Computed values

Q: What does LDA give for SbN2Se2 (space group C2/m)?
A: The mean density of states in a window of roughly ±0.4 eV centred on E_F is 0.309 states/eV per atom.

Task: estimate the GGA-PBEsol result for intermetallic Ba10CaLa (space group I4/mmm, No. 139) (+1% (100) biaxial strain).
Answer: mean density of states in a window of roughly ±0.4 eV centred on E_F 1.527 states/eV per atom, strain energy per atom 0.848 meV per atom and mean in-plane stress σ_∥ (positive = tensile) 0.243 GPa

Q: What does N12-SX give for intermetallic MgScCu2Ag2 (space group Imm2, No. 44)?
A: The mean density of states in a window of roughly ±0.4 eV centred on E_F is 0.397 states/eV per atom.

Task: estimate the r²SCAN result for intermetallic Ir6Zn3ZrAl2 (space group Immm, No. 71) (-0.75% (100) biaxial strain).
Answer: mean density of states in a window of roughly ±0.4 eV centred on E_F 0.216 states/eV per atom, strain energy per atom 2.134 meV per atom and mean in-plane stress σ_∥ (positive = tensile) -3.330 GPa

Task: estimate the r2SCAN+rVV10 result for intermetallic PtPdCo2Ni2 (space group Imm2, No. 44).
Answer: mean density of states in a window of roughly ±0.4 eV centred on E_F 1.024 states/eV per atom, spin polarization near the Fermi level -74.91 % and largest local magnetic moment (spin contribution) 2.097 μB

Task: estimate the GGA-PBEsol result for intermetallic NiAu3Al8 (space group Pm-3m, No. 221) (remark: doubtful).
Answer: mean density of states in a window of roughly ±0.4 eV centred on E_F 0.306 states/eV per atom

Q: What does r²SCAN give for intermetallic BaIr2Cu (space group Cm, No. 8)?
A: The mean density of states in a window of roughly ±0.4 eV centred on E_F is 0.812 states/eV per atom.

Task: estimate the r2SCAN+rVV10 result for intermetallic Mn2Ru4Al3In3 (space group I4/mmm, No. 139).
Answer: mean density of states in a window of roughly ±0.4 eV centred on E_F 0.441 states/eV per atom, spin polarization near the Fermi level -27.86 % and largest local magnetic moment (spin contribution) 3.614 μB

Task: estimate the GGA-PBEsol result for intermetallic Mo2IrRu5Al4 (space group I4/mmm, No. 139).
Answer: mean density of states in a window of roughly ±0.4 eV centred on E_F 0.479 states/eV per atom, modulus of rigidity (Hill average) 128.1 GPa, aggregate Young's modulus Y (VRH) 328.7 GPa, highest Gamma-point phonon wavenumber of the calculated cell 392.3 cm⁻¹, alloy formation enthalpy from the P4/mmm parent compounds MoIr3Al2 and MoRu3Al2 -23.28 meV per atom and ν (Hill average) 0.282

Q: What does LDA (VWN) give for intermetallic NbZnPt2 (space group P4/mmm, No. 123)?
A: The mean density of states in a window of roughly ±0.4 eV centred on E_F is 0.928 states/eV per atom.

Task: estimate the rVV10 result for TiZr3SSe7 (space group P3m1, No. 156) (-0.5% (0001) biaxial strain).
Answer: mean density of states in a window of roughly ±0.4 eV centred on E_F 0.238 states/eV per atom, strain energy per atom 0.502 meV per atom and mean in-plane stress σ_∥ (positive = tensile) -0.611 GPa

Q: What does vdW-DF2 give for HfVGe (space group P4/nmm)?
A: The mean density of states in a window of roughly ±0.4 eV centred on E_F is 0.518 states/eV per atom.

Task: estimate the HSE result for intermetallic AuNi2In (space group F222, No. 22).
Answer: mean density of states in a window of roughly ±0.4 eV centred on E_F 0.387 states/eV per atom and highest Gamma-point phonon wavenumber of the calculated cell 207.5 cm⁻¹

Q: What does HSE give for intermetallic Sc3Co6In2Ga (space group C2/m, No. 12)?
A: The mean density of states in a window of roughly ±0.4 eV centred on E_F is 0.220 states/eV per atom.

Task: estimate the rev-vdW-DF2 result for Mo3As2P (space group P-62c, No. 190).
Answer: mean density of states in a window of roughly ±0.4 eV centred on E_F 0.455 states/eV per atom and alloy formation enthalpy from the P-6m2 parent compounds MoP and MoAs 20.42 meV per atom

Task: estimate the rSCAN result for intermetallic TaGa2Al3 (space group P-4m2, No. 115).
Answer: mean density of states in a window of roughly ±0.4 eV centred on E_F 0.397 states/eV per atom